DFT results

near-interfacial V_O defect with one Cl atom added, a-SiO$_{2}$ on a-InGaZnO$_{4}$, model #2 (1.7 Å into the a-SiO$_{2}$ from interface 1) was studied in hybrid DFT (HSE06) (remark: one site in one model; not checked against measurements), where its detachment energy of chlorine as a free atom, with the charge state staying at 0 equals 2.79 eV.